Computed values

LaY5Bi6 (C2/m), -0.8% uniaxial strain along [100] / DFT (r2SCAN) / calculated band gap: 0.00 eV
CdCu2GeS2Se2 (C2) / HSE12 / calculated band gap: 1.65 eV
BaCl5ILiSb (P1) / DFT (PBEsol) / calculated band gap: 2.87 eV
BaH4O4P2 (Ccce), -0.5% uniaxial deformation along [001] / MS-B86bl / calculated band gap: 5.71 eV
As6GaIn6Sb (R3m), +1.2% (0001) biaxial strain / hybrid DFT (HSE06) / calculated band gap: 0.00 eV
Ba2FeO6Pb (Fm-3m), under 12 GPa / LAK (remark: not the ground state) / calculated band gap: 0.00 eV
ordered Nb0.5Ta0.5 (Cmmm), fixed NbMo cell / DFT (r2SCAN) / calculated band gap: 0.00 eV
Cd2Fe3Ti (P4/mmm) / PBEsol+DMFT / calculated band gap: 0.00 eV
AlO6TaTi (P42nm) / BLYP / calculated band gap: 1.99 eV
Au2Al2GeO6 (C2/m) / DFT (r2SCAN) / calculated band gap: 1.10 eV
Mo5Ti (P-3m1) / PBEsol+DMFT / calculated band gap: 0.00 eV
AsNa2PZn2 (P-4m2) / hybrid DFT (HSE06) / calculated band gap: 1.10 eV